DFT results

monoclinic Bi4AsTe4I in No. 12, +1% isotropic strain within the (100) plane; PET-OMat-S+D3(BJ) (machine-learned potential); volume per atom 33 Å3/atom
AlGaN2 in R-3m; r2SCAN meta-GGA; computed E_g 3.1 eV
SiI3 in C2/m, on the lattice of SiBr3; r2SCAN+D3(BJ); frequency of the lowest Γ-point optical mode (negative values denote imaginary frequencies) 31.29 cm^-1
rhombohedral GeSi6 in No. 160, strained +4.5% in shear between [11-20] and [1-100]; DFT (PBE); strain energy E_s 8.475 meV per atom; σ_shear 2.892 GPa